DFT results

## Cu3CS4 (space group I-42m), -0.5% uniaxial strain along [001]
r2SCAN+D3(BJ)-ATM results
strain energy: 0.078 meV atom⁻¹
uniaxial stress (tension positive): -0.381 GPa

## SnIn2As (space group P63/mmc)
PBEsol results
remark: without LO-TO splitting
top zone-centre optical mode: 136 cm⁻¹

## VAg2CuS3Se (space group Cm)
PET-OMAD-S (machine-learned potential) results
K0: 31 GPa

## Ti2SiAsTe2 (space group P-4m2)
LDA results
enthalpy of formation: -0.70 eV atom⁻¹

## NiRbO6I (space group P312), at 6 GPa
HSE06 results
calculated E_gap: 3.35 eV

## Nb4SrBaO12 (space group P2/m), +1.2% biaxial strain in the (100) plane
PBEsol results
strain energy: 2.017 meV atom⁻¹
mean in-plane stress (negative in compression): 2.055 GPa

## C5H4N2O3S2 (space group P-1), -2.4% biaxial strain in the (001) plane
rVV10 results
strain energy: 1.745 meV atom⁻¹
mean in-plane stress (negative in compression): -1.109 GPa

## Na2MgGeS4 (space group I-42m)
PBEsol results
enthalpy of formation: -0.99 eV atom⁻¹

## HgSb2SeSCl2 (space group Cm)
evGW0@r2SCAN results
calculated E_gap: 2.25 eV

## alpha-SnSe (space group Pnma)
rev-vdW-DF2 results
calculated direct band gap: 0.691 eV
expt.: smallest direct gap 1.2 eV (orthorhombic, 300 K)

## VZr4O3N2 (space group R-3m)
r2SCAN results
remark: doubtful: it includes the strain energy of another functional's geometry
enthalpy of formation: -2.27 eV atom⁻¹

## CsBr (space group Pm-3m), on the lattice of TlBr
GLLB-SC results
conduction-band effective mass: 0.48 mₑ

## CuHgO (space group P21/m), on the lattice of InCuO
r2SCAN results
mean nearest-neighbour distance: 2.051 Å
first-shell ⟨d⟩ at the Hg site: 2.738 Å

## Hf4CAs (space group I41md)
r2SCAN+rVV10 results
near-Fermi-level density of states (DOS, window half-width ≈ 0.4 eV): 0.396 states/eV per atom

## Co2PtCu (space group P4mm), on the lattice of Co2NiCu
r2SCAN results
calculated E_gap: 0.00 eV

## InScY6N8 (space group P2/m)
PET-OMAD-S (machine-learned potential) results
cell volume per atom: 13.7 Å³ per atom